Computed values

| formula | space group | case | functional | remark | calculated electronic band gap [eV] |
|---|---|---|---|---|---|
| Pd2ScMg2 | C2/m | +1.6% axial strain in the [001] direction | HISS+SOC | doubtful: it relaxed to a cell whose proportions differ from the given one's by over 8% | 0.00 |
| MgZn5Se6 | P3m1 | on the lattice of MgZn5S6 | LDA | - | 2.27 |
| Cs2GeF4Br2 | I4/mmm | - | HSE06 | - | 5.37 |
| Zn2KRbAs2 | P-3m1 | - | PBE0 | - | 1.75 |
| RhNaCl6 | R-3 | - | HSE06 | - | 0.00 |
| CdCaBaS3 | Cmcm | - | DD-r²SCANH+SOC | - | 3.91 |
| TaPd2Pt | P4/mmm | on the lattice of VPd2Pt | LDA | - | 0.00 |
| H3SBr | R3m | +1.5% axial strain in the [1-100] direction | DD-r²SCANH | - | 6.85 |